DFT results

Calculations on Ti8C6SbAs (space group P2/m) with PET-MAD-S 1.6 (machine-learned potential) yield an E_f of -0.99 eV/atom.

With MS1, we obtain for MgRuGa (space group I4mm) a mean density of states in a window of roughly ±0.2 eV centred on E_F of 0.427 states/eV per atom and a Fermi velocity averaged over the Fermi surface of 4.548 10⁵ m/s.